formula & case & method & result \\
\hline
an intermediate of the gas-phase ligand exchange WO2Cl2 + BH3 → WH(O)2Cl + BH2Cl & singlet, with both the old and the new bonds & ωB97X-D3(BJ) & distance between the W and Cl atoms whose bond is broken in the reaction 2.44 Å; W–Cl Mayer BO (bond cleaved in the reaction) 0.57; distance between the B and H atoms whose bond is broken in the reaction 1.29 Å; B–H Mayer BO (bond cleaved in the reaction) 0.58; d(W–H) for the bond formed by the reaction 1.89 Å; Mayer bond index of the W-H bond that the reaction creates 0.34 \\
gaseous WClBr⁺ & quartet, cation of: bromochlorotungsten & ωB97X-D3(BJ) & W–Cl interatomic distance 2.174 Å; W–Br interatomic distance 2.306 Å; bond angle ∠(Br–W–Cl) 145 ° \\